First-principles data

1. hydroxylated rutile SnO2(110), with 4.7 terminal OH and 4.7 bridging OH per nm², reaction O-H* + Hf(NMe2)4 → O-Hf(NMe2)3* + HNMe2 (first ligand exchange), 1.29 nm² cell: r2SCAN+rVV10 (remark: charge probably enters the slab's conduction band, so it's sensitive to the k-mesh and method; sensitive to the slab's thickness) length of the newly formed Hf-O bond in the product 2.23 Å